[optB88-vdW//rev-vdW-DF2] step in which adsorbed CH₂CHCH and adsorbed O react to give adsorbed CH₂CCH and adsorbed OH on Cu(111) (remark: not checked against measurements): reaction energy with each species adsorbed separately = -0.16 eV
[rev-vdW-DF2//r2SCAN+rVV10] amorphous Si₃N₄ surface with 4.3 NH₂ nm⁻² and 4.3 NH nm⁻², reaction N-H* + Mo(NMe2)4 → N-Mo(NMe2)3* + HNMe2 (Mo(NMe2)4 = tetrakis(dimethylamido)molybdenum) at a full inhibitor layer of acetic acid (bound by AcOH + NH2* → C2H3O2* + NH3; 4.3 per nm²), surface cell area 1.16 nm² (remark: not checked against measurements; its edge-sharing tetrahedra may be unusually reactive; its electronic state is in doubt; one patch of a glass that a learned potential made; the slab has a lower form): adsorbed-product state energy with respect to the isolated reactants = 0.98 eV, net reaction energy with reactants and products at infinite separation = 0.71 eV
[rev-vdW-DF2] cyclo[C(CCH₃)CHCH(O)CHCH]_ad + O_ad → cyclo[C(CCH₂)CHCH(O)CHCH]_ad + OH_ad on the (101̄1) surface of Ru (remark: not checked against measurements): reaction energy with each species adsorbed separately = 0.25 eV
[PBE0-D3(BJ) on r2SCAN+rVV10 geometries] hydrogenated amorphous silicon-carbon alloy (a-SiC:H) with 42 at.% H (model composition Si₄₀C₄₄H₆₀), reaction Si-C + H2O → Si-OH + H-C of one molecule with one Si-C bond, mean of representative bonds, n = 3 (remark: the same calculation in r2SCAN+rVV10 missed its lab check on reaction energies; the glass is a bond-switching model): reaction energy relative to the gas-phase molecule and the pristine glass (negative = exothermic) = 0.73 eV
[rev-vdW-DF2] COOH(ads) → CO(ads) + OH(ads) on ScSi(010) (Sc/Si termination, cell axes c < a < b) (remark: not checked against measurements; the program warned about an electronic state): reaction energy with each species adsorbed separately = -1.35 eV
[RPBE//rev-vdW-DF2] the reaction CuI* + Al* → AlI* + Cu* on Al-terminated θ-CuAl2(001) (remark: this method puts whole depositions too far uphill; the surface itself rearranges): reaction energy with each species adsorbed separately = 0.55 eV
[optB88-vdW//rev-vdW-DF2] the reaction Ti(CH3)(Cp)* → Ti(Cp)* + CH3* on Si-terminated C54-TiSi2(111) (remark: this method puts whole depositions too far uphill): reaction energy with each species adsorbed separately = -1.14 eV
[optB88-vdW//rev-vdW-DF2] step in which adsorbed CHCH(O)CHC and adsorbed O react to give adsorbed CCHCH(C)O and adsorbed OH on Ir(111) (remark: not checked against measurements): reaction energy with each species adsorbed separately = 0.34 eV
[RPBE//rev-vdW-DF2] the reaction MoF6* + SiH3* → MoF5* + SiH3F* on Mo(111) (remark: this method puts whole depositions too far uphill): reaction energy with each species adsorbed separately = -0.23 eV
[r2SCAN+rVV10//rev-vdW-DF2] reaction tmeda* → CH3N(CH2)CH2CH2N(CH3)CH3* + H* on Co/Si-terminated CoSi(100), tmeda: tetramethylethylenediamine (remark: not checked against measurements; the slab's lower magnetic state isn't used): reaction energy with each species adsorbed separately = 0.24 eV
[optB88-vdW//rev-vdW-DF2] CH₂C* → CH₂* + C* on Al/Ir-terminated IrAl(110) (remark: not checked against measurements): reaction energy with each species adsorbed separately = 1.16 eV
[RPBE//rev-vdW-DF2] reaction NiCl* → Ni* + Cl* on Al/Ni-terminated NiAl(110) precovered with 6.4 CH per nm², supercell area of 0.94 nm² (remark: this method puts whole depositions too far uphill; the surface itself rearranges; the layer rearranges into a lower form than its reference; the layer has a lower arrangement that the search missed): reaction energy with each species adsorbed separately = -0.32 eV